Pt substituting for Ag (next to 11 Ag and 1 Al) in Ag6Al (space group C2/m) (1 in 24) was studied in BEEF-vdW, where its density of states within about 0.4 eV of the Fermi level equals 0.284 states/eV per atom.
Within HSE06, the point defect In_Mg (next to 4 Au, 4 Ir and 6 Mg) in Mg₃IrAu₂ (space group P4/mmm) (sublattice concentration 1/12) is found to have a density of states within about 0.4 eV of the Fermi level of 0.222 states/eV per atom.
A neutral Au-on-Pd antisite in YPdAuIn (space group F-43m) (32-atom cell) was studied in HSE06, where its density of states within about 0.4 eV of the Fermi level equals 0.412 states/eV per atom.
Within r²SCAN+SOC, Pd₆Au₅Ag (space group P2/m) is found to have a density of states within about 0.4 eV of the Fermi level of 0.739 states/eV per atom.
Within r²SCAN+rVV10, the point defect Cl_Se (site 3 of 3) in TaPtSSe₃ (space group P3m1) (sublattice concentration 1/12) is found to have a density of states within about 0.4 eV of the Fermi level of 0.413 states/eV per atom.
Within r²SCAN+rVV10, Pd substituting for Co in CsCl-type CoSi (space group Pm-3m) (1 in 16) is found to have a density of states within about 0.4 eV of the Fermi level of 0.399 states/eV per atom, a spin polarisation near the Fermi level of -48.37 % and a largest spin moment on one atom of 1.001 μB.
Within PBEsol, LaFe₄Al₈ (space group C2/m) is found to have a density of states within about 0.4 eV of the Fermi level of 0.630 states/eV per atom, a spin polarisation near the Fermi level of -31.75 % and a largest spin moment on one atom of 1.513 μB.
Within HSE06, La₂Ir₄GaSi₃ (space group C222) is found to have a density of states within about 0.4 eV of the Fermi level of 0.451 states/eV per atom.